[r2SCAN meta-GGA] LiScRhBi in F-43m: bulk modulus = 102 GPa
[HSEsol] LiBaP in P6_3/mmc: formation energy = -1.06 eV per atom
[DFT (PBEsol)] Mo3Fe in Pm-3n, (221) slab: surface energy = 3.30 J/m²
[r2SCAN meta-GGA] Mg3Cd2O5 in P2_1/m: density = 5.79 g/cm³, energy above competing phases = 66 meV/atom, cohesive energy = 4.37 eV/atom
[r2SCAN meta-GGA] PtBe2B2 in Aea2: density = 8.75 g/cm³, energy above competing phases = 242 meV/atom, cohesive energy = 5.30 eV/atom
[r²SCAN+U] Mn4(SeO3)3(TeO3) in Pm: density = 5.10 g/cm³, energy above competing phases = 25 meV/atom
[r²SCAN+rVV10] RbMn2AsTe in I4mm: shear modulus = 19 GPa, Young's modulus = 46 GPa
[r2SCAN meta-GGA] Co3Ni4Pt in Amm2: bulk modulus = 224 GPa
[r2SCAN meta-GGA] Zr4Mo3Mn5 in P-6m2: volume = 17.2 Å³ per atom
[r2SCAN meta-GGA] Ti5Si2O in Cmcm: net magnetic moment = 0.00 μB per atom
[r²SCAN+U] ZnCo3Fe7GeO16 in Cm: shear modulus = 67 GPa, Young's modulus = 178 GPa
[r²SCAN+U] AgCuFeCrO4 in P2/m: calculated band gap = 1.11 eV
[r2SCAN meta-GGA] FePd6AlB in P4: volume = 14.0 Å³ per atom
[r2SCAN meta-GGA] Ca6AuO8 in I4/mmm: density = 4.38 g/cm³, energy above competing phases = 53 meV/atom, cohesive energy = 5.17 eV/atom
[r2SCAN meta-GGA] InAlO in Cc, no spin: volume = 16.9 Å³ per atom
[r2SCAN meta-GGA] LaPd6Si3 in P6_3mc: net magnetic moment = 0.00 μB per atom